{"compound": "triclinic Ge₁₂Sb₆NTe₂₄", "space_group": "P1", "system": "non-spin-polarized", "method": "r2SCAN+rVV10", "volume [Å³/atom]": 29.6}
{"compound": "triclinic Ag₁₆Cd₇RuSi₈O₃₂", "space_group": "P1", "method": "DFT (r2SCAN)", "remark": "the magnetic order is undecided", "net magnetic moment μ [μB per atom]": 0.03}
{"compound": "triclinic MgSc₂Zr₄O₁₂", "space_group": "P1̄", "method": "hybrid DFT (HSE06)", "calculated E_gap [eV]": 5.56}
{"compound": "orthorhombic Rb₂Bi₃", "space_group": "Immm", "method": "r2SCAN+rVV10", "volume [Å³/atom]": 41.0}
{"compound": "monoclinic Ag₂ZnSnTe₃S", "space_group": "Cm", "system": "(010) face", "method": "r2SCAN+rVV10", "specific surface energy [J/m²]": 0.45}
{"compound": "tetragonal YZnAsO", "space_group": "P4/nmm", "system": "(100) face, against: CdTe", "method": "band alignment (HSE06, as a correction to r2SCAN+rVV10)", "ΔEc relative to CdTe (HSE06) [eV]": 1.80, "Ev(CdTe) − Ev at the HSE06 level [eV]": -1.56, "barrier height min(Φe, Φh) from CdTe at the HSE06 level [eV]": -1.56}
{"compound": "trigonal MgMnTe₂", "space_group": "P3̄m1", "method": "HSEsol", "volume [Å³/atom]": 25.0}
{"compound": "trigonal InGeSe₃", "space_group": "P3̄1m", "system": "carriers: holes", "method": "hybrid DFT (HSE06)", "HSE06 hole effective mass along the lightest direction [m_e]": 0.30, "largest eigenvalue of the HSE06 hole effective mass tensor [m_e]": 1.59, "assured DOS mass md* for holes from HSE06 [m_e]": 1.80, "hole Fermi surface complexity factor (HSE06)": 4.6, "assured hole Fermi surface complexity factor (HSE06)": 4.6, "min[E_VB1(k) − E_VB2(k)] for the top two valence bands near the VBM (HSE06) [eV]": 0.20}